Calculated properties

Formula	System	Theory	Remark	Result
wurtzite ZnO	stress-free, uniform polarization reversal through the layered hexagonal structure	GGA-PBEsol	not checked against measurements	switching barrier 121.7 meV per formula unit
wurtzite GaN in which Be replaces 2.08% of the cations and O replaces 2.08% of the anions	zero stress, single Ga47BeN47O SQS, lowest-energy unconstrained switching path found, 48 f.u. reversed	DFT-LDA	not checked against measurements	switching barrier 119.4 meV per formula unit
polar orthorhombic Hf0.5Zr0.5O2 (space group 29) with cation-site Lu at 6.25% and compensating O vacancies on 1.56% of the O sublattice	σ = 0, Hf15Zr15Lu2O63 SQS (one configuration), homogeneous P reversal through P4_2/nmc	HSE06 on r²SCAN+rVV10 geometries	not checked against measurements	switching barrier 44.3 meV per formula unit
wurtzite-structure GaN with 8.33% of its cation sites occupied by Sb	zero stress, single Ga44Sb4N48 SQS, lowest-energy unconstrained switching path found, 48 f.u. reversed	r²SCAN+rVV10	not checked against measurements; the saddle is unconfirmed; may be too low	switching barrier 104.4 meV per formula unit
wurtzite ZnO with Mg on 50% of the cation sites, with the dopants filling whole columns along c	stress-free, Zn24Mg24O48 cell, uniform polarization reversal through the layered hexagonal structure	GGA-PBEsol	not checked against measurements	switching barrier 42.0 meV per formula unit; energy of the reversed state relative to the start, with the dopants left in place 0.0 meV per formula unit
polar orthorhombic Hf0.5Zr0.5O2 (space group 29) with cation-site Mg at 3.12% and compensating O vacancies on 1.56% of the O sublattice	biaxially strained (+2%) (111) film, single Zr16Hf15MgO63 SQS, coherent polarization reversal through the tetragonal structure	r²SCAN+rVV10	not checked against measurements	switching barrier 33.7 meV per formula unit; energy of the reversed state relative to the start, with the dopants left in place 5.7 meV per formula unit; spontaneous polarization (half the charge switched along c) 44.0 μC/cm²; spontaneous polarization (normal to the film) 25.0 μC/cm²
wurtzite-structure AlN with 25% of its cation sites occupied by Sc	(0001) layer, -2% biaxial strain, one quasi-random Al36Sc12N48 structure, lowest polarization-inversion path found with no constraint on the path, 48 formula units	r²SCAN+rVV10	not checked against measurements	switching barrier 87.3 meV per formula unit
polar o-HfO2 co-doped on the cation sublattice with Lu (3.12%) and Ta (3.12%)	fully relaxed, one Hf30LuTaO64 SQS, uniform shift-across (SA) switching path through Pbcm, O passing through the cation planes	r²SCAN+rVV10	not checked against measurements	switching barrier 165.8 meV per formula unit; energy of the reversed state relative to the start, with the dopants left in place 0.2 meV per formula unit; spontaneous polarization (half the charge switched along c) 68.2 μC/cm²
wurtzite-structure AlN with 8.33% of its cation sites occupied by Lu	unstressed, one Al44Lu4N48 SQS, uniform polarity inversion across the flat-layer hexagonal state	GGA-PBEsol	not checked against measurements	switching barrier 170.0 meV per formula unit; energy of the reversed state relative to the start, with the dopants left in place 0.2 meV per formula unit; spontaneous polarization (half the charge switched along c) 127.1 μC/cm²
wurtzite AlN with B on 8.33% of the cation sites	(0001) film at -1% biaxial strain, one quasi-random Al44B4N48 cell, lowest unconstrained path found for polarization reversal in 48 formula units	DFT-LDA	not checked against measurements	switching barrier 91.1 meV per formula unit
polar orthorhombic Hf0.5Zr0.5O2 (space group 29) with cation-site Gd at 12.5% and compensating O vacancies on 3.12% of the O sublattice	fully relaxed, one Hf14Zr14Gd4O62 SQS, uniform shift-across (SA) switching path through Pbcm, O passing through the cation planes	HSE06 on r²SCAN+rVV10 geometries	not checked against measurements	switching barrier 189.2 meV per formula unit
wurtzite GaN with Mg on 4.17% of the cation sites and Ti on 4.17% of the cation sites	stress-free, one quasi-random Ga44Mg2Ti2N48 cell, uniform polarization reversal through the layered hexagonal structure	r²SCAN	not checked against measurements	switching barrier 431.0 meV per formula unit; energy of the reversed state relative to the start, with the dopants left in place 0.7 meV per formula unit; spontaneous polarization (half the charge switched along c) 132.1 μC/cm²
wurtzite Al0.67Sc0.33N in which Be replaces 8.33% of the cations and O replaces 8.33% of the anions	unstressed, one Al28Sc16Be4N44O4 SQS, uniform polarity inversion across the flat-layer hexagonal state	HSE06 on r²SCAN+rVV10 geometries	not checked against measurements	switching barrier 92.6 meV per formula unit
ZrO2 in space group Pca2₁ (No. 29)	(001) film, equibiaxial strain 0%, lowest known unconstrained path from this search for polarization switching in 32 f.u.	GGA-PBEsol	not checked against measurements	switching barrier 30.7 meV per formula unit
wurtzite AlN with Ca on 16.7% of the cation sites and Ti on 16.7% of the cation sites	stress-free, one quasi-random Al32Ca8Ti8N48 cell, uniform polarization reversal through the layered hexagonal structure	GGA-PBEsol	not checked against measurements	switching barrier 129.9 meV per formula unit; energy of the reversed state relative to the start, with the dopants left in place -4.9 meV per formula unit; spontaneous polarization (half the charge switched along c) 117.7 μC/cm²
polar orthorhombic (Pca21) Hf0.5Zr0.5O2 with Gd on 6.25% of the cation sites and compensating vacancies on 1.56% of the O sites	(001) film at +1% biaxial strain, one quasi-random Hf15Zr15Gd2O63 cell, uniform polarization reversal with the polar and spacer layers swapping roles	DFT-LDA	not checked against measurements	switching barrier 39.8 meV per formula unit; energy of the reversed state relative to the start, with the dopants left in place 17.0 meV per formula unit; spontaneous polarization (half the charge switched along c) 48.3 μC/cm²
wurtzite GaN with Sc on 12.5% of the cation sites	stress-free, one quasi-random Ga42Sc6N48 cell, lowest unconstrained path found for polarization reversal in 48 formula units	GGA-PBEsol	not checked against measurements	switching barrier 99.5 meV per formula unit
polar orthorhombic (Pca21) HfO2 with Y on 6.25% of the cation sites and compensating vacancies on 1.56% of the O sites, with the dopants filling adjacent cation planes in turn, normal to the polar phase's b axis	stress-free, Hf30Y2O63 cell, uniform polarization reversal with the polar and spacer layers swapping roles	r²SCAN+rVV10	not checked against measurements; another path to the same state is lower	switching barrier 101.8 meV per formula unit
polar o-HfO2 co-doped on the cation sublattice with La (12.5%) and Nb (12.5%)	σ = 0, Hf24La4Nb4O64 SQS (one configuration), homogeneous P reversal through P4_2/nmc	HSE06 on r²SCAN+rVV10 geometries	not checked against measurements	switching barrier 20.0 meV per formula unit
polar orthorhombic (Pca2_1) ZrO2, Ca on 3.12% of cation sites, compensating O vacancies on 1.56% of O sites, uncompensated O vacancies on 1.56% of O sites	σ = 0, Zr31CaO62 SQS (one configuration), homogeneous P reversal through P4_2/nmc	r²SCAN+rVV10	not checked against measurements	switching barrier 38.0 meV per formula unit; energy of the reversed state relative to the start, with the dopants left in place 22.2 meV per formula unit; spontaneous polarization (half the charge switched along c) 48.6 μC/cm²
HfO2 in space group Pca2₁ (No. 29)	(011) film, biaxial strain ε = -1%, uniform switching, oxygen passing through the cation planes via the Pbcm structure	r²SCAN	not checked against measurements	switching barrier 181.7 meV per formula unit; spontaneous polarization (half the charge switched along c) 68.2 μC/cm²
wurtzite Al0.67Sc0.33N with Be on 2.08% of the cation sites and O on 2.08% of the anion sites	stress-free, one quasi-random Al31Sc16BeN47O cell, uniform polarization reversal through the layered hexagonal structure	r²SCAN+rVV10	not checked against measurements	switching barrier 87.0 meV per formula unit; energy of the reversed state relative to the start, with the dopants left in place 1.2 meV per formula unit; spontaneous polarization (half the charge switched along c) 109.9 μC/cm²
Hf0.5Zr0.5O2 in the polar orthorhombic Pca2_1 structure with Al replacing 6.25% and Ga replacing 6.25% of the cations, charge-balanced by vacancies on 3.12% of the O sites	zero stress, single Hf14Zr14Al2Ga2O62 SQS, lowest-energy unconstrained switching path found, 32 f.u. reversed	r²SCAN	not checked against measurements; the polar phase is strongly distorted	switching barrier 81.5 meV per formula unit
polar o-Hf0.5Zr0.5O2 co-doped on the cation sublattice with Gd (3.12%) and Ta (3.12%)	fully relaxed at zero stress, one Hf15Zr15GdTaO64 special quasirandom structure, uniform switching path that exchanges the polar and spacer layers	r²SCAN	not checked against measurements; another path to the same state is lower	switching barrier 61.3 meV per formula unit